First-principles data

Task: estimate the AM05 result for the (11-20) surface of MgHg2ZnS4 (space group R3m) (8.0 Å film) (remark: doubtful: it includes the strain energy of another functional's geometry).
Answer: surface energy σ 0.34 J m⁻²